Computed values

At the DD-r²SCANH level, BaCaAg2Te2F2 in P4mm shows a calculated band gap of 2.55 eV.
At the PBEsol+DMFT level, PdPtAg2O4 in P2/m, no. 10 shows a calculated band gap of 0.00 eV.